Calculated properties

Compound & Space group & Case & Theory & Result \\
\hline
M-gadolinium tantalate & - & Au-for-Ta substitution, 1 in 4 & r²SCAN & substitution energy 12.80 eV \\
Sb4V5 & I4/m, No. 87 & W-for-vanadium substitution (12-fold site), 1 in 15 & HSE & density of states within about 0.4 eV of the Fermi level 0.448 states/eV per atom \\
NbSSe3W & Pmn2_1, No. 31 & isolated sheet, 2 layers & LDA & density of states within about 0.2 eV of the Fermi level 0.465 states/eV per atom \\
Nb2Ta & Cmmm, No. 65 & (010) face, 20.8 Å film & r2SCAN+SOC & calculated band gap 0.00 eV \\